* monoclinic Li$_{2}$Ga$_{2}$SeS$_{3}$ in C2, #5: r2SCAN meta-GGA one-third of the trace of the high-frequency dielectric tensor 4.769, zero-frequency electronic refractive index (directional average) 2.184
* monoclinic Sr$_{2}$Sc$_{2}$O$_{5}$ in C2/m, #12: LMBJ (remark: doubtful) m$_{e}$* 2.56 m_e